Simulation summary

[GGA-PBEsol] Sc₂HfRu₃ in P4/mmm, (101) face, 9.1 Å film: work function Φ = 3.66 eV
[HSE] Sc₆Sn₂O in P3̄m1, (0001) face, 20.4 Å film: work function Φ = 3.89 eV